First-principles data

According to DFT (r2SCAN), Mg on Hf's site next to W on Hf's site in monoclinic HfO2 (P21/c) (remark: the host may rearrange around Mg_Hf–W_Hf(+2)) has a pairing energy ((Mg_Hf-W_Hf)[2+] from Mg_Hf[0] + W_Hf[2+], positive = bound) of 0.30 eV.
According to DFT (r2SCAN), the La_Zr–Mg_Zr center in monoclinic zirconium(IV) oxide (P2₁/c, no. 14) (remark: the host may rearrange around La_Zr–Mg_Zr(-1)) has a pairing energy ((La_Zr-Mg_Zr)[-] from La_Zr[-] + Mg_Zr[0], positive = bound) of 0.95 eV.